First-principles data

## O vacancy near the interface of HfO2/SiO2 on the (001) surface of Si, 0.3 Å into the Si from interface 1, the upper (001) face of Si against SiO2, total charge 0, reaction: Si-Si + HF → Si-F + H-Si
HSE06 hybrid DFT results
remark: one path at one site in one model; not checked against measurements
energy of the reaction-path starting point relative to the neutral site and HF at infinite separation: 0.36 eV
final-state energy relative to the isolated neutral site and gas-phase HF: -0.04 eV

## regular network Zn-O bond near the interface of a-InGaZnO4 with an a-HfO2 overlayer, 0.4 Å into the amorphous HfO2 from interface 1, total charge 0, reaction: among the atoms of Zn-O + HF, a step that breaks Ga-O, Ga-O, Zn-O, Zn-O, O-H, Hf-O and Hf-O and forms Zn-O, O-H and Hf-O
RPBE results
remark: one path at one site in one model; not checked against measurements
energy of the reaction-path starting point relative to the neutral site and HF at infinite separation: -0.16 eV
final-state energy relative to the isolated neutral site and gas-phase HF: -0.14 eV

## regular network Zn-O bond near the interface of a-InGaZn4O7 with an a-HfO2 overlayer, 1.9 Å into the amorphous InGaZn4O7 from interface 2, total charge 0, reaction: among the atoms of Zn-O + HF, a step that breaks Zn-O, Zn-F, O-Hf, Hf-O and O-H and forms Zn-F, O-Hf, O-H and Hf-O
HSE06 hybrid DFT results
remark: one path at one site in one model; may include a change elsewhere in the stack; not checked against measurements
energy of the reaction-path starting point relative to the neutral site and HF at infinite separation: -0.95 eV
final-state energy relative to the isolated neutral site and gas-phase HF: -0.56 eV

## regular network Al-O bond near the interface of a-In3GaZn2O8 with an a-Al2O3 overlayer, 2.8 Å into the amorphous Al2O3 from interface 2, total charge 0, reaction: among the atoms of Al-O + HF, a step that breaks O-Al, Al-O, Al-O and O-H and forms Al-O, Al-O and O-H
HSE06 hybrid DFT results
remark: one path at one site in one model; not checked against measurements
energy of the reaction-path starting point relative to the neutral site and HF at infinite separation: 0.11 eV
final-state energy relative to the isolated neutral site and gas-phase HF: -0.36 eV